Simulation summary

optB86b-vdW on r2SCAN geometries predicts that vacancy-mediated migration of scandium in Cu in Fm-3m, #225 (substitutional on the Cu site, paired with V_Cu) (remark: the same calculation in r2SCAN missed its lab check on differences between solutes) has an activation energy of diffusion with equilibrium vacancies of 1.56 eV and a diffusion activation energy at constant vacancy concentration of 0.42 eV.
optB86b-vdW on r2SCAN geometries predicts that vacancy-mediated migration of palladium in W in Pm-3n, #223 (substitutional on the W site, paired with V_W) (remark: the same calculation in r2SCAN missed its lab check on differences between solutes) has an activation energy of diffusion with equilibrium vacancies of 6.43 eV and a diffusion activation energy at constant vacancy concentration of 2.82 eV.
RPBE on r2SCAN geometries gives vacancy-mediated migration of manganese in W2C in P-31m, #162 (substitutional on the W site, paired with a W vacancy, chemical potentials limited by the elemental phases or spontaneous vacancy formation, competing compounds neglected) (remark: the same calculation in r2SCAN missed its lab check; a lower path may be missing; diffusion in real samples may be far faster) a diffusion activation energy at the equilibrium vacancy concentration under W-rich conditions of 3.89 eV and a diffusion activation energy at the equilibrium vacancy concentration under C-rich conditions of 3.84 eV.